First-principles data

Na2InPaTe4 [P2/m] | r²SCAN+rVV10 | volume 31.6 Å³ per atom
orthorhombic IrZr₂Si₂ [Immm] | r²SCAN | interband ε2 (0.5 eV) 45 | interband ε2 (0.75 eV) 34 | interband ε2 (1 eV) 35 | interband ε2 (1.25 eV) 33 | interband ε2 (1.5 eV) 26 | interband ε2 (2 eV) 17
trigonal Mo₂AgLaO₈ [P3̄m1] | r²SCAN | electron mass (in the ab plane) 4.0 m_e | electron mass (along c) 6.3 m_e
triclinic TlSbSeS [P1̄] | r²SCAN+rVV10 | calculated band gap 0.95 eV